Computed values

Calculations on SiF₂ on the mixed cobalt/silicon-terminated CoSi (100) surface with detailed balance with unit sticking on r²SCAN+rVV10//rev-vdW-DF2 (remark: the same calculation in rev-vdW-DF2 missed its lab check on binding energies; the slab's lower magnetic state isn't used) yield a desorption rate constant at 200 °C, log10(k/s⁻¹) of -9.9, a desorption rate constant at 300 °C, log10(k/s⁻¹) of -5.3 and a desorption rate constant at 400 °C, log10(k/s⁻¹) of -2.2.
With detailed balance with unit sticking on rev-vdW-DF2, we obtain for N₂H₄ on Ru(0001) (remark: this method missed its lab check on binding energies) a desorption rate constant at 200 °C, log10(k/s⁻¹) of -0.6, a desorption rate constant at 300 °C, log10(k/s⁻¹) of 2.4 and a desorption rate constant at 400 °C, log10(k/s⁻¹) of 4.5.
Calculations on SiH₃Cl* on the Ni-terminated δ-Ni₂Si(100) surface (axes b < a < c) with detailed balance with unit sticking on rev-vdW-DF2 (remark: this method missed its lab check on binding energies) yield a desorption rate constant at 200 °C, log10(k/s⁻¹) of -2.5, a desorption rate constant at 300 °C, log10(k/s⁻¹) of 0.9 and a desorption rate constant at 400 °C, log10(k/s⁻¹) of 3.2.
With detailed balance with unit sticking on optB88-vdW//rev-vdW-DF2, we obtain for PF₃ on the silicon-terminated PtSi(011) surface, Miller index referred to axes b < a < c (remark: the same calculation in rev-vdW-DF2 missed its lab check on binding energies) a desorption rate constant at 200 °C, log10(k/s⁻¹) of 12.7, a desorption rate constant at 300 °C, log10(k/s⁻¹) of 13.3 and a desorption rate constant at 400 °C, log10(k/s⁻¹) of 13.7.
With detailed balance with unit sticking on RPBE//rev-vdW-DF2, we obtain for CH₂CCHCCH on Mo(321) (remark: the same calculation in rev-vdW-DF2 missed its lab check on binding energies) a desorption rate constant at 200 °C, log10(k/s⁻¹) of -27.7, a desorption rate constant at 300 °C, log10(k/s⁻¹) of -19.4 and a desorption rate constant at 400 °C, log10(k/s⁻¹) of -13.6.
With detailed balance with unit sticking on r²SCAN+rVV10//rev-vdW-DF2, we obtain for CH₃CHCH₂* on Si-terminated NbSi₂(101̄2) (remark: the same calculation in rev-vdW-DF2 missed its lab check on binding energies) a desorption rate constant at 200 °C, log10(k/s⁻¹) of 4.9, a desorption rate constant at 300 °C, log10(k/s⁻¹) of 7.2 and a desorption rate constant at 400 °C, log10(k/s⁻¹) of 8.7.
With detailed balance with unit sticking on rev-vdW-DF2, we obtain for TiCl₃ adsorbed on the (131) surface of C54-phase TiSi₂ with mixed Si/Ti termination (lattice parameters a < b < c) (remark: this method missed its lab check on binding energies) a desorption rate constant at 200 °C, log10(k/s⁻¹) of -28.2, a desorption rate constant at 300 °C, log10(k/s⁻¹) of -20.2 and a desorption rate constant at 400 °C, log10(k/s⁻¹) of -14.6.
Calculations on IrO₂ on Ir(211) with detailed balance with unit sticking on optB88-vdW//rev-vdW-DF2 (remark: the same calculation in rev-vdW-DF2 missed its lab check on binding energies) yield a desorption rate constant at 200 °C, log10(k/s⁻¹) of -36.4, a desorption rate constant at 300 °C, log10(k/s⁻¹) of -26.9 and a desorption rate constant at 400 °C, log10(k/s⁻¹) of -20.2.
With detailed balance with unit sticking on r²SCAN+rVV10//rev-vdW-DF2, we obtain for SiH₃I on Si-terminated RhSi(011) (MnP prototype, axes b < a < c) (remark: the same calculation in rev-vdW-DF2 missed its lab check on binding energies; a pose with a barely broken bond is lower; some starts fell apart, so it may be short-lived) a desorption rate constant at 200 °C, log10(k/s⁻¹) of 6.7, a desorption rate constant at 300 °C, log10(k/s⁻¹) of 8.5 and a desorption rate constant at 400 °C, log10(k/s⁻¹) of 9.6.
Calculations on MoOCl₃* on Si-terminated Mo₃Si(110) with detailed balance with unit sticking on rev-vdW-DF2 (remark: this method missed its lab check on binding energies) yield a desorption rate constant at 200 °C, log10(k/s⁻¹) of -13.8, a desorption rate constant at 300 °C, log10(k/s⁻¹) of -8.0 and a desorption rate constant at 400 °C, log10(k/s⁻¹) of -3.9.
With detailed balance with unit sticking on r²SCAN+rVV10//rev-vdW-DF2, we obtain for MoO₂Br bound to the silicon-terminated (101̄1) face of hexagonal-phase MoSi₂ (remark: the same calculation in rev-vdW-DF2 missed its lab check on binding energies) a desorption rate constant at 200 °C, log10(k/s⁻¹) of -35.1, a desorption rate constant at 300 °C, log10(k/s⁻¹) of -25.7 and a desorption rate constant at 400 °C, log10(k/s⁻¹) of -19.1.
With detailed balance with unit sticking on optB88-vdW//rev-vdW-DF2, we obtain for tmeda adsorbed on Ni/Si-terminated NiSi(010) (axes b < a < c) (tmeda: tetramethylethylenediamine) (remark: the same calculation in rev-vdW-DF2 missed its lab check on binding energies) a desorption rate constant at 200 °C, log10(k/s⁻¹) of 3.7, a desorption rate constant at 300 °C, log10(k/s⁻¹) of 6.4 and a desorption rate constant at 400 °C, log10(k/s⁻¹) of 8.2.
With detailed balance with unit sticking on RPBE//rev-vdW-DF2, we obtain for Zn(C₂H₅)F on Rh(111) (remark: the same calculation in rev-vdW-DF2 missed its lab check on binding energies; some starts fell apart, so it may be short-lived) a desorption rate constant at 200 °C, log10(k/s⁻¹) of 13.1, a desorption rate constant at 300 °C, log10(k/s⁻¹) of 13.5 and a desorption rate constant at 400 °C, log10(k/s⁻¹) of 13.8.
Calculations on CH₃N(CH₃)CCH on the mixed aluminum/nickel-terminated NiAl (110) surface with detailed balance with unit sticking on rev-vdW-DF2 (remark: this method missed its lab check on binding energies) yield a desorption rate constant at 200 °C, log10(k/s⁻¹) of -7.2, a desorption rate constant at 300 °C, log10(k/s⁻¹) of -2.8 and a desorption rate constant at 400 °C, log10(k/s⁻¹) of 0.3.
With detailed balance with unit sticking on optB88-vdW//rev-vdW-DF2, we obtain for Al(C₂H₅)F₂* on Al-terminated Al₃Ta(110) (remark: the same calculation in rev-vdW-DF2 missed its lab check on binding energies) a desorption rate constant at 200 °C, log10(k/s⁻¹) of -4.6, a desorption rate constant at 300 °C, log10(k/s⁻¹) of -0.7 and a desorption rate constant at 400 °C, log10(k/s⁻¹) of 2.1.
With detailed balance with unit sticking on optB88-vdW//rev-vdW-DF2, we obtain for CH4 adsorbed on Al/Sc-terminated Al3Sc(111) (remark: the same calculation in rev-vdW-DF2 missed its lab check on binding energies) a desorption rate constant at 200 °C, log10(k/s⁻¹) of 11.2, a desorption rate constant at 300 °C, log10(k/s⁻¹) of 11.5 and a desorption rate constant at 400 °C, log10(k/s⁻¹) of 11.6.
With detailed balance with unit sticking on rev-vdW-DF2, we obtain for CH₃CH₂I on Ni(111) (remark: this method missed its lab check on binding energies) a desorption rate constant at 200 °C, log10(k/s⁻¹) of 4.9, a desorption rate constant at 300 °C, log10(k/s⁻¹) of 6.8 and a desorption rate constant at 400 °C, log10(k/s⁻¹) of 8.1.
With detailed balance with unit sticking on rev-vdW-DF2, we obtain for adsorbed Al(CH₃CH(CH₃)O)Cl₂ on γ-TiAl(110) with Al termination (remark: this method missed its lab check on binding energies) a desorption rate constant at 200 °C, log10(k/s⁻¹) of -8.7, a desorption rate constant at 300 °C, log10(k/s⁻¹) of -4.0 and a desorption rate constant at 400 °C, log10(k/s⁻¹) of -0.8.
Calculations on AlH2(EtCp) adsorbed on Al/Co-terminated CoAl(110) with detailed balance with unit sticking on RPBE//rev-vdW-DF2 (remark: the same calculation in rev-vdW-DF2 missed its lab check on binding energies; some starts fell apart, so it may be short-lived) yield a desorption rate constant at 200 °C, log10(k/s⁻¹) of -0.6, a desorption rate constant at 300 °C, log10(k/s⁻¹) of 3.0 and a desorption rate constant at 400 °C, log10(k/s⁻¹) of 5.5.
With detailed balance with unit sticking on rev-vdW-DF2, we obtain for RuCl4 adsorbed on Ru/Si-terminated CsCl-type RuSi(110) (remark: this method missed its lab check on binding energies) a desorption rate constant at 200 °C, log10(k/s⁻¹) of -27.2, a desorption rate constant at 300 °C, log10(k/s⁻¹) of -19.4 and a desorption rate constant at 400 °C, log10(k/s⁻¹) of -13.8.
With detailed balance with unit sticking on r²SCAN+rVV10//rev-vdW-DF2, we obtain for CH₃CHCH₂ on the mixed aluminum/rhodium-terminated RhAl (110) surface (remark: the same calculation in rev-vdW-DF2 missed its lab check on binding energies) a desorption rate constant at 200 °C, log10(k/s⁻¹) of 5.1, a desorption rate constant at 300 °C, log10(k/s⁻¹) of 7.2 and a desorption rate constant at 400 °C, log10(k/s⁻¹) of 8.6.
Calculations on cyclo-CH₂CH₂CH₂CH₂CH₂ adsorbed on Cu(111) with detailed balance with unit sticking on r²SCAN+rVV10//rev-vdW-DF2 (remark: the same calculation in rev-vdW-DF2 missed its lab check on binding energies) yield a desorption rate constant at 200 °C, log10(k/s⁻¹) of 9.7, a desorption rate constant at 300 °C, log10(k/s⁻¹) of 10.7 and a desorption rate constant at 400 °C, log10(k/s⁻¹) of 11.3.
Calculations on SiFI₃ on the silicon-terminated IrSi(011) surface, Miller index referred to axes b < a < c with detailed balance with unit sticking on optB88-vdW//rev-vdW-DF2 (remark: the same calculation in rev-vdW-DF2 missed its lab check on binding energies; some starts fell apart, so it may be short-lived) yield a desorption rate constant at 200 °C, log10(k/s⁻¹) of 8.1, a desorption rate constant at 300 °C, log10(k/s⁻¹) of 9.6 and a desorption rate constant at 400 °C, log10(k/s⁻¹) of 10.6.
Calculations on MoF₄/β-Mo₂N(001) (mixed Mo/N termination) with detailed balance with unit sticking on RPBE//rev-vdW-DF2 (remark: the same calculation in rev-vdW-DF2 missed its lab check on binding energies) yield a desorption rate constant at 200 °C, log10(k/s⁻¹) of -18.0, a desorption rate constant at 300 °C, log10(k/s⁻¹) of -11.4 and a desorption rate constant at 400 °C, log10(k/s⁻¹) of -6.8.
Calculations on WH2Cp2 adsorbed on W(110) with detailed balance with unit sticking on optB88-vdW//rev-vdW-DF2 (remark: the same calculation in rev-vdW-DF2 missed its lab check on binding energies; some starts fell apart, so it may be short-lived) yield a desorption rate constant at 200 °C, log10(k/s⁻¹) of -33.9, a desorption rate constant at 300 °C, log10(k/s⁻¹) of -24.9 and a desorption rate constant at 400 °C, log10(k/s⁻¹) of -18.5.
With detailed balance with unit sticking on optB88-vdW//rev-vdW-DF2, we obtain for WF₄ on Si-terminated tetragonal WSi₂(112) (remark: the same calculation in rev-vdW-DF2 missed its lab check on binding energies; some starts fell apart, so it may be short-lived) a desorption rate constant at 200 °C, log10(k/s⁻¹) of -9.7, a desorption rate constant at 300 °C, log10(k/s⁻¹) of -5.1 and a desorption rate constant at 400 °C, log10(k/s⁻¹) of -1.8.
With detailed balance with unit sticking on RPBE//rev-vdW-DF2, we obtain for CH3NH2 adsorbed on Hf/N-terminated HfN(100) (remark: the same calculation in rev-vdW-DF2 missed its lab check on binding energies; the program warned about an electronic state) a desorption rate constant at 200 °C, log10(k/s⁻¹) of 11.4, a desorption rate constant at 300 °C, log10(k/s⁻¹) of 12.2 and a desorption rate constant at 400 °C, log10(k/s⁻¹) of 12.7.
Calculations on RuCl₃* on Al-terminated RuAl(100) with detailed balance with unit sticking on rev-vdW-DF2 (remark: this method missed its lab check on binding energies; a bond is so stretched that an adsorbate may be little more than its pieces; some starts fell apart, so it may be short-lived) yield a desorption rate constant at 200 °C, log10(k/s⁻¹) of -44.0, a desorption rate constant at 300 °C, log10(k/s⁻¹) of -33.2 and a desorption rate constant at 400 °C, log10(k/s⁻¹) of -25.6.
Calculations on Al(CH₃CH(CH₂)CH₃)2I(ads) on Al₃Ti(110) (Al termination) with detailed balance with unit sticking on rev-vdW-DF2 (remark: this method missed its lab check on binding energies; some starts fell apart, so it may be short-lived) yield a desorption rate constant at 200 °C, log10(k/s⁻¹) of 3.8, a desorption rate constant at 300 °C, log10(k/s⁻¹) of 6.4 and a desorption rate constant at 400 °C, log10(k/s⁻¹) of 8.2.
With detailed balance with unit sticking on r²SCAN+rVV10//rev-vdW-DF2, we obtain for SiH₃CH₂CHCH₂* on Si-terminated NiSi₂(111) (remark: the same calculation in rev-vdW-DF2 missed its lab check on binding energies) a desorption rate constant at 200 °C, log10(k/s⁻¹) of 5.9, a desorption rate constant at 300 °C, log10(k/s⁻¹) of 8.0 and a desorption rate constant at 400 °C, log10(k/s⁻¹) of 9.5.
With detailed balance with unit sticking on r²SCAN+rVV10//rev-vdW-DF2, we obtain for C₂H₄ on Co(0001) (remark: the same calculation in rev-vdW-DF2 missed its lab check on binding energies) a desorption rate constant at 200 °C, log10(k/s⁻¹) of 2.7, a desorption rate constant at 300 °C, log10(k/s⁻¹) of 5.1 and a desorption rate constant at 400 °C, log10(k/s⁻¹) of 6.7.